| Crystal | Space group | System | Method | Remark | Result |
|---|---|---|---|---|---|
| substitutional S on the N site near the interface of Si3N4 on the polar faces of GaN | - | 3.9 Å from the Si3N4/Ga-face GaN(0001) interface (interface 1), on the GaN side | TASK | one site in one model; shallow levels aren't counted | sole stable charge state within the GaN band gap 1 e |
| cubic CaF2 | - | Na_Ca-Y_Ca associate, most stable configuration of each charge state | DD-r2SCAN | not checked against measurements | trap level E_t − E_v (1+/0) 2.85 eV; pressure derivative of the (+1/0) level position above the valence-band maximum -7 meV/GPa; pressure coefficient of E_C − ε(+1/0) 78 meV/GPa |
| wurtzite AlN | P63mc | Be on Al's site next to a vacancy of Al, charge -1, spin 3/2, about Cs symmetry, nucleus: Al with 4 N at 1.87 to 1.91 Å, 1.87 Å from the atom with the most spin, mean of 2 alike | HSE06 hybrid DFT | a state with opposed spins is lower; the ground state is unsure; the isotropic part lacks core polarization | ²⁷Al Fermi contact coupling A_iso -10.3 MHz; b(²⁷Al) = (A_∥ − A_iso)/2 0.31 MHz |
| SiHCl3 on silicon-terminated CoSi2(111) with a pre-existing acetylacetonate (acac) coverage of 3.4 per nm² | - | 1.49 nm² cell, acac: acetylacetonate | r2SCAN+rVV10//rev-vdW-DF2 | the same calculation in rev-vdW-DF2 missed its lab check on clean surfaces; the layer rearranges into a lower form than its reference; the layer has a lower arrangement that the search missed | E_ad (negative = bound) -0.35 eV |
| amorphous form of In2O3 | - | O atom (bonded to 4 In; 3.51 Å from the defect) at an O vacancy holding two H (charge +2; as one H on metal and a hydroxyl; the missing O was bonded to 4 In; nearest metals In at 2.0 Å, In at 2.3 Å, In at 2.4 Å, In at 2.9 Å and In at 4.0 Å) | HSE06 on r2SCAN geometries | such values missed their lab check; a learned potential made the glass | C_Q (e²qQ/h) of ¹⁷O 2.38 MHz |
| reaction Mo((CH3)3CN)2Cl2* → Mo(CH3C(CH2)(CH3)N)((CH3)3CN)Cl2* + H* on Mo(110) precovered with 9.1 NH per nm² | - | in-plane cell area 1.75 nm² | harmonic transition-state theory on r2SCAN+rVV10//rev-vdW-DF2 | the same calculation in rev-vdW-DF2 missed its lab check on clean surfaces' barriers; the layer has a lower arrangement that the search missed; the layer rearranges into a higher form than its reference, and a lower one may exist; may be too fast, as any rise to the separated fragments isn't counted | log10 of the reactive sticking probability at 300 °C, assuming no blocking by the layer 0.0 |
| transition state for the gas-phase silylation reaction GeCl4 + Si2Cl6 → GeCl3SiCl3 + SiCl4 | - | on the singlet potential energy surface | ωB97X-D3(BJ) | - | Ge-Cl distance (breaking bond) 2.28 angstrom; bond order (Mayer) of the Ge–Cl bond undergoing cleavage 0.62; breaking Si–Si bond length 2.93 angstrom; Mayer bond index of the cleaving Si–Si bond 0.42; length of the forming Ge–Si bond 3.09 angstrom; MBO of the forming Ge–Si bond 0.35 |
| TaN | P-62m | C trapped at a vacancy of Ta, the lowest of the inequivalent Ta sites, C next to 1 N, host N displaced off the lattice sites, including the vacancy's formation, C taken from CH4 with release of H2, removed Ta referred to the pure element | r2SCAN+rVV10 on rescaled r2SCAN geometries | not checked against measurements; a site further from the vacancy may bind it more | heat of solution without zero-point correction 7.28 eV; ZPE-corrected solution energy (ZPE from r2SCAN) 6.74 eV |
| quartz-type GeO2 | - | diffusion of interstitial chromium, path: the lowest for long-range travel along one line, charge +3 | r2SCAN meta-GGA | a rival form or path lies close; the supercell may bias an open shell's anisotropy; not checked against measurements | migration barrier at a hydrostatic volumetric strain of -1.5% 0.717 eV; migration barrier at a hydrostatic volumetric strain of +1.5% 0.695 eV; activation energy for migration under -2% biaxial strain in the (001) plane 0.703 eV; activation energy for migration under +2% biaxial strain in the (001) plane 0.668 eV; migration energy at -1% strain under uniaxial stress along [100], most favorable orientation 0.711 eV; migration energy at +1% strain under uniaxial stress along [100], most favorable orientation 0.699 eV |
| gaseous Se(NH2)(OiPr) | - | name: amido(isopropoxo)selenium | G0W0@ωB97X-D3(BJ)//ωB97X-D3(BJ) | not checked against measurements | ionisation energy of occupied level 15, counted from the highest, degenerate levels grouped 21.5 eV; ionisation energy of occupied level 16, counted from the highest, degenerate levels grouped 22.6 eV; ionisation energy of occupied level 17, counted from the highest, degenerate levels grouped 24.7 eV; ionisation energy of occupied level 18, counted from the highest, degenerate levels grouped 27.6 eV; ionisation energy of occupied level 19, counted from the highest, degenerate levels grouped 30.9 eV |
| Si(NHSiH3)3-NH2 + HO2⁻ (O-O intact) in aqueous solution, Si-N bond cleavage (silicon nitride cluster model) | - | microsolvated by 3 extra waters, 1 mol/L etchant, associative route | ωB97M-V/C-PCM//B3LYP-D4 | this method missed its lab check; in ωB97M-V/SMD it lies below a neighboring minimum, so is no barrier from that side | Gibbs free energy change from the isolated reactants to transition state 3 (silicon–nitrogen bond scission) at 25 °C 12.0 kJ/mol |
| α-cristobalite SiO2(101) surface with 4.9 single silanol groups/nm² | - | reaction O-SiMe2Cl* + H2O → O-SiMe2(OH)* + HCl (co-reactant's ligand exchange; following O-H* + SiMe2Cl2 → O-SiMe2Cl* + HCl; the grafted Si is bonded to one O of the surface), in-plane supercell area of 1.63 nm² | HSE06-D3(BJ)//r2SCAN+rVV10 with a ωB97M-V cluster correction | not checked against measurements | E(pre-reaction complex) − E(surface) − E(gas-phase reactant) -0.71 eV; energy of reaction ΔE_r (reactants and products both separated) -0.15 eV; energy of the adsorbed products relative to the separated reactants, prior to desorption -0.57 eV; energy cost of releasing the product molecule from the surface into the gas phase 0.43 eV |